Simulation summary

Within PBEsol, Al4Se3S3 (P1, no. 1) is found to have a formation energy from the elements of -0.93 eV per atom.
Within PBEsol, SrAgSCl (P4/nmm) is found to have a formation energy from the elements of -1.43 eV per atom.
GaIn5P6 (P-4m2, no. 115) was studied in LDA, where its formation energy from the elements equals -0.24 eV per atom.
Within LDA, Pt2ZrSe4Te2 (P3m1, no. 156) (remark: doubtful: it includes the strain energy of another functional's geometry) is found to have a formation energy from the elements of -0.63 eV per atom.